Calculated properties

In7PAs6 in P1, Sb incorporated on the As sublattice (Sb_{As}) (site 2 of 6), 1 in 12
functional: r2SCAN meta-GGA
calculated electronic gap between occupied and empty levels: 0.133 eV

Bi2Te2S in P-1, Sn incorporated on the Bi sublattice (Sn_{Bi}) (3-fold site), 1 in 12
functional: r2SCAN meta-GGA
calculated electronic gap between occupied and empty levels: 0.000 eV

Sr3SiCl2 in C2/m, S incorporated on the Cl sublattice (S_{Cl}), 1 in 10
functional: WC
calculated electronic gap between occupied and empty levels: 0.000 eV

CoGeTe in Pbca, neutral Co vacancy, 24-atom cell
functional: HSE06 hybrid DFT
calculated electronic gap between occupied and empty levels: 0.000 eV

Cs2U2O7 in C2/m, neutral O vacancy (V_{O}) (4-fold site), 33-atom cell
functional: HSE06 hybrid DFT
calculated electronic gap between occupied and empty levels: 0.527 eV
total spin moment m_s of the cell: 2 μ_B

Y3MnAlPS6 in P1, middle pair
functional: optB88-vdW
remark: not the ground state; doubtful: the moment doesn't fit the electron count, so bands are partly filled on this k-mesh
calculated electronic gap between occupied and empty levels: 0.000 eV

SbGaS2Te in Cc, Bi incorporated on the Te sublattice (Bi_{Te}), 1 in 6
functional: DFT (PBEsol)
calculated electronic gap between occupied and empty levels: 0.000 eV

NaPb2O6I in P2_1/c, Cl incorporated on the O sublattice (Cl_{O}) (site 1 of 3), 1 in 24
functional: DFT-LDA
calculated electronic gap between occupied and empty levels: 0.323 eV

Ga5AlP2As4 in Pmm2, neutral As-on-Ga antisite (As_{Ga}) (site 4 of 5), 24-atom cell
functional: DFT-LDA
calculated electronic gap between occupied and empty levels: 0.000 eV

Cu2HgGeS2Se2 in C2, Bi incorporated on the Se sublattice (Bi_{Se}), 1 in 8
functional: HSE06 hybrid DFT
calculated electronic gap between occupied and empty levels: 0.000 eV

Ag2ZnSnS2Te2 in Fmm2, Sb substituting for Sn, 1 in 4
functional: DFT (PBEsol)
calculated electronic gap between occupied and empty levels: 0.000 eV

alpha-SrSiO3 in C2/c, In incorporated on the Sr sublattice (In_{Sr}) (site 2 of 2), 1 in 6
functional: DD-RSH-CAM
calculated electronic gap between occupied and empty levels: 3.542 eV
total spin moment m_s of the cell: 1 μ_B
maximum local spin moment: 0.543 μ_B